Calculated properties

At the rVV10 level, CuSnBi (I4mm) shows a heat of formation of 0.16 eV/atom. According to DFT (r2SCAN), Zn₃S₂Se (P4̄m2) has a lattice constant a of 3.877 Å, a c-axis lattice parameter of 16.44 Å, a mass density of 4.561 g cm⁻³ and a mean nearest-neighbour distance of 2.366 Å. According to hybrid DFT (HSE06), GaCoRuTa (P4̄3m) has a density of states N(E) averaged over approximately EF ± 0.4 eV of 0.204 states/eV per atom, a spin polarization near EF of 93.27 % and a highest spin magnetic moment among all atomic sites of 1.493 μB. At the r2SCAN+D3(BJ) level, C₅H₇F₂N₅ (Pnma) shows a cell volume per atom of 8.8 Å^3/atom. According to PET-OMAD-S (machine-learned potential), Ag9Cu (P4/m) (+3% biaxial strain in the (100) plane) has a strain energy of 9.289 meV atom⁻¹ and a mean biaxial stress (tension positive) of 2.281 GPa. At the PET-OMat-S+D3(BJ) (machine-learned potential) level, Au₂N₄TeSe (P1̄) (P1̄ ordered phase, 100% dissimilar pairs) (remark: doubtful: it relaxed to a cell whose proportions differ from the given one's by over 8%) shows a heat of formation of -0.02 eV/atom. At the HSE06+D3(BJ) level, 3R-MoSe₂ shows a calculated min. direct gap of 2.113 eV. As measured, MoSe2 (2H, P63/mmc) has a smallest direct gap of 1.69 eV (single crystal, 77 K, A exciton series limit, E perpendicular to c, exciton absorption series). According to DFT-PBEsol, BiSbTe₂Se₂ (Cm) (remark: doubtful) has a directionally averaged hole effective mass (harmonic mean) of 0.130 m_0. According to DFT (r2SCAN), Cd3Mg5Se4Te4 (R3m) has a me* of 0.20 m_0. According to DFT-PBEsol, ZnRhCa₂O₆ (C2/m) (at a pressure of 5 GPa) has a net magnetization of 0.25 Bohr magnetons per atom. According to r2SCANh, Mg₅SSeTe₃ (R3m) has a calculated min. direct gap of 2.772 eV. According to r2SCAN+rVV10, PbAl₈ (I4/mmm) has a density of states N(E) averaged over approximately EF ± 0.2 eV of 0.387 states/eV per atom.